First-principles data

Task: estimate the transition-state theory on ωB97M-V//r²SCAN+rVV10 result for the reaction B(C2H5)3(g) + H* → B(C2H5)2* + C2H6(g) (exchange with a surface group; the molecule's C atom bonds to the surface group's H atom, and the rest of the molecule stays on the surface) at a surface N adatom on 2×2-reconstructed GaN(0001) surface with N adatoms and H coverage (surface cell area 1.05 nm²) (remark: not checked against measurements; a higher saddle may lie on the way).
Answer: common logarithm of the rate constant in s⁻¹ for going from an intermediate over the barrier at 700 °C 4.0, common logarithm of the rate constant in s⁻¹ for going from an intermediate over the barrier at 900 °C 5.6 and common logarithm of the rate constant in s⁻¹ for going from an intermediate over the barrier at 1100 °C 6.7

Task: estimate the transition-state theory on HSE06-D3(BJ)//r²SCAN+rVV10 result for the reaction RuCp2 → Ru(C5H5)* + C5H5* (RuCp2 = bis(cyclopentadienyl)ruthenium) on Cu2O(100) with a bridging OH density of 5.6 nm⁻², as a model of the native oxide on Cu (1.43 nm² periodic slab, gas held at 10 Pa) (remark: r2SCAN+rVV10 missed its lab check on sticking probabilities; its electronic state is in doubt; with estimated vibrations).
Answer: log10 of the surface reaction rate constant relative to the adsorbed state, k in s⁻¹, T = 250 °C -15.5

Q: What does harmonic transition-state theory on r²SCAN+rVV10//rev-vdW-DF2 give for CH2NH* → CH2* + NH* on TiSi2(021) (C49, Si-term., a < c < b) (remark: the same calculation in rev-vdW-DF2 missed its lab check on barriers)?
A: The log10(k_rev/s⁻¹) at 300 °C, per site at unit coverages is -1.5 and the common logarithm of the reaction probability per molecule striking the surface from the gas at 300 °C is 0.0.

Q: What does HSE06-D3//r²SCAN+rVV10 give for COS adsorbed on hydroxylated α-Al2O3(0001), with 15.3 bridging OH per nm² (coverage 0.73 per nm², intact) (remark: not checked against measurements)?
A: The adsorption energy (negative if bound) is -0.39 eV.

Task: estimate the r²SCAN with a full core hole result for the mean spectrum of 8 random O atoms in amorphous InGaZnO4 of low density (4.75 g/cm³) (defect-free, quenched sample 3, 1 eV broadening, energy scale calibrated to ZnO's measured peak) (remark: such values missed their lab check; a learned potential made the glass).
Answer: O K-edge absorption threshold (taken at a cross-section of 0.25 Mb) 531.84 eV, center of gravity of the O K-edge absorption from 528 to 548 eV 538.55 eV and photon energy hν of the single maximum in the O K-edge photoabsorption cross-section 534.6 eV

Q: What does r2SCAN give for a dangling bond on a Si atom with two Si-Ge bonds and one Si-Si bond near the interface of a HfO2/SiO2 gate stack on Si0.75Ge0.25(001) pseudomorphically strained to Si (0.6 Å deep in Si0.75Ge0.25 from interface 4, the bottom (001) face of Si0.75Ge0.25 in contact with SiO2) (remark: one site in one model; shallow levels aren't counted)?
A: The thermodynamically stable charge state for E_F at the Si0.75Ge0.25 valence band maximum is 0.00 e and the equilibrium charge state with E_F at the conduction band edge of Si0.75Ge0.25 is -1 e.

Task: estimate the HSE06-D3(BJ)//r²SCAN+rVV10 with a ωB97M-V cluster correction result for the etch step (*Ge)SiF3 → *GeF + SiF2(g) (SiF2 leaving; once the site has reacted with 2 F2; Ge in place of three of the site's Si neighbours) on Si(100)-(2×1):F with one F on each dimer atom (surface unit cell of 1.18 nm²) (remark: not checked against measurements).
Answer: reaction energy with the adsorbed products as the final state 2.61 eV

Q: What does r²SCAN+rVV10 give for the reaction Hf(NMe2)4 → HfC8H24N4(H)* (in which the surface's O-H bond parts, with what it took from the surface in brackets; Hf(NMe2)4 = tetrakis(dimethylamido)hafnium) at a full inhibitor layer of ethanethiol (bound by EtSH + OH* → C2H5S* + H2O; 3.3 per nm²) on OH-terminated amorphous HfO2 (6.7 OH nm⁻²) (1.19 nm² surface unit cell) (remark: an unconfirmed saddle; one patch of a glass that a learned potential made)?
A: The Bader partial charge on the reacting O atom in the transition-state structure is -1.33 e, the Bader partial charge on the reacting H atom in the transition-state structure is 0.59 e and the Bader partial charge on the reacting N atom in the transition-state structure is -1.20 e.

Task: estimate the rev-vdW-DF2 result for CN adlayer on Si-terminated MnP-type RhSi(011) (b < a < c) (1.58 nm² surface supercell) (remark: not checked against measurements).
Answer: adsorbate formation energy, averaged over all adsorbates at 0.6/nm², with respect to CH4(g), NH3(g) and H2(g) 2.50 eV, adsorbate formation energy, averaged over all adsorbates at 2.5/nm², with respect to CH4(g), NH3(g) and H2(g) 2.57 eV, adsorbate formation energy, averaged over all adsorbates at 5.1/nm², with respect to CH4(g), NH3(g) and H2(g) 2.63 eV and adsorbate formation energy, averaged over all adsorbates at 10.1/nm², with respect to CH4(g), NH3(g) and H2(g) 2.81 eV

Q: What does r²SCAN+rVV10 give for tetragonal (P42/nmc) HfO2 co-doped with 3.12 at.% Y and 3.12 at.% Nb (cation basis) (fully relaxed, single Hf30YNbO64 SQS) (remark: this method missed its lab check; functionals disagree widely)?
A: The mean strain-clamped static permittivity, electronic plus ionic is 72.0, the smallest principal value of ε_r^S (static) is 17.7, the intermediate principal value of the clamped static dielectric tensor is 93.6 and the greatest principal value of the static relative permittivity tensor at zero strain change is 104.7.

Task: estimate the transition-state theory on HSE06-D3(BJ)//r²SCAN+rVV10 result for the reaction N-[C2H6ClSi]* + MoCl5 → N-MoCl4* + [C2H6ClSi]Cl at a full inhibitor layer of dichlorodimethylsilane (bound by SiMe2Cl2 + H* → SiC2H6Cl* + HCl; 2.6 per nm²) on amorphous Si3N4, surface groups: 4.3 NH2/nm² + 4.3 NH/nm² (1.16 nm² periodic slab, gas held at 10 Pa) (remark: not checked against measurements; from a constrained structure, not a true saddle; its edge-sharing tetrahedra may be unusually reactive; its electronic state is in doubt; one patch of a glass that a learned potential made; the final products' energy is unknown; the slab has a lower form; with estimated vibrations).
Answer: log10 of the net turnover frequency in s⁻¹ at 250 °C, neglecting competing reactions -30.4, log10 of the net turnover frequency in s⁻¹ at 400 °C, neglecting competing reactions -24.1 and log10 of the net turnover frequency in s⁻¹ at 550 °C, neglecting competing reactions -20.1

Task: estimate the LAK on r²SCAN geometries result for an O atom (bonded to 3 Ga at 1.86 to 1.97 Å) in amorphous-phase Ga2O3 (no defects, quench #2) (remark: such values missed their lab check; a learned potential made the glass).
Answer: C_Q(¹⁷O) 5.75 MHz

Q: What does r²SCAN+rVV10 give for GaN (wurtzite), Sc content 25% of cation sites ((0001) film, biaxial strain ε = -1%, one quasi-random cation arrangement in a Ga36Sc12N48 cell) (remark: not checked against measurements)?
A: The c-axis longitudinal speed of sound under open-circuit conditions is 7.52 km s⁻¹.

Task: estimate the rev-vdW-DF2 result for CHC on Rh(111) with 6.0 preadsorbed CH3C per nm² (1.01 nm² surface supercell).
Answer: sum of net atomic Bader charges over the adsorbate -0.53 e, Δφ on adsorption -0.08 eV and highest adsorbate normal-mode frequency (harmonic approximation) 3021 cm-1

Q: What does B3LYP-D4/C-PCM give for the intermediate in the aqueous cleavage of the Ge-N bond of Ge(OH)3-NHGeH3 (a cluster model of germanium oxynitride) by HCl (3 further explicit waters, etchant at 1 mol/L, its parts already together, associative path; at this point: adduct)?
A: The interatomic distance r(Ge-N) for the bond to the departing group is 1.989 Å, the new-bond length d(Ge–Cl) is 2.408 Å and the angle between the newly formed bond and the leaving-group bond is 179 degrees.

Q: What does B3LYP-D4/C-PCM give for the aqueous cleavage of the Ge-O bond of Ge(OH)3-OSi(OH)3 (a cluster model of SiGe's oxide) by acid hydrolysis with H3O⁺ (3 further explicit waters, etchant at 1 mol/L, associative path) (remark: this method missed its lab check; probably too high, as the hydronium must stay beside the bond)?
A: The Gibbs free energy increase at 25 °C between the two points that define the ωB97M-V barrier is 59.6 kJ mol⁻¹.